Computed values

Calculations on an In atom (with a share of the trapped electrons; neighbours O at 2.10, 2.15, 2.18, 2.47 and 2.50 Å; nearest metal Zn at 2.94 Å; 4.96 Å from the defect) at interstitial H (charge -1; as a hydroxyl; nearest metals Zn at 2.5 Å, Ga at 2.6 Å, In at 2.7 Å, Zn at 2.8 Å and Ga at 3.0 Å) in InGaZnO₄ in a low-density amorphous state at 5.53 g/cm³ with r2SCAN ΔSCF (remark: not checked against measurements; a learned potential made the glass; the structure isn't a minimum in HSE06; metals trap two of the electrons, and in HSE06 such forms are almost never as stable as charge +1; includes a lasting rearrangement of the glass; without the cell's charged background, about 0.2 eV higher per unit of positive charge) yield an In 3d binding energy relative to the average for indium in the defect-free film of -0.03 eV.
Calculations on an In atom (neighbours O at 2.15, 2.17, 2.18, 2.18, 2.22 and 2.22 Å; nearest metal In at 3.14 Å; 2.91 Å from the defect) at interstitial H (charge +1; as a hydroxyl; nearest metals In at 2.5 Å, In at 2.6 Å, In at 2.8 Å, In at 2.9 Å and In at 2.9 Å) in In-Ga-Zn oxide (amorphous, 10:1:1 metal atomic ratio) with r2SCAN ΔSCF (remark: not checked against measurements; a learned potential made the glass; the structure isn't a minimum in HSE06; includes a lasting rearrangement of the glass; without the cell's charged background, about 0.2 eV higher per unit of positive charge) yield an In 3d binding energy relative to the average for indium in the defect-free film of -0.30 eV.
Calculations on an In atom (neighbours O at 1.99, 2.15, 2.16, 2.17 and 2.24 Å; nearest metal Ga at 2.98 Å) in In-Ga-Zn oxide (amorphous, 3:1:2 metal atomic ratio) (pristine structure from quench run 1) with HSE06 ΔSCF on r2SCAN geometries (remark: not checked against measurements; a learned potential made the glass) yield an In 3d binding energy relative to the average for indium in the defect-free film of 0.25 eV.
With HSE06 ΔSCF on r2SCAN geometries, we obtain for an In atom (with a share of the trapped electrons; neighbours O at 2.12, 2.15, 2.20 and 2.33 Å; nearest metal In at 2.95 Å; 5.94 Å from the defect) at interstitial H (charge -1; as a hydroxyl; nearest metals Zn at 2.2 Å, Zn at 2.4 Å, In at 2.6 Å, In at 2.6 Å and In at 2.7 Å) in amorphous In-Zn-O with In:Zn = 1:1 (remark: not checked against measurements; a learned potential made the glass; metals trap two of the electrons, and in HSE06 such forms are almost never as stable as charge +1; includes a lasting rearrangement of the glass; without the cell's charged background, about 0.2 eV higher per unit of positive charge) an In 3d binding energy relative to the average for indium in the defect-free film of -0.06 eV.